Calculated properties

fcc Rh(110) with one adsorbed C atom per cell (123 Å² surface cell) was studied in r2SCAN meta-GGA, where its mean Rh-C bond length between added atoms and the substrate equals 1.95 Å.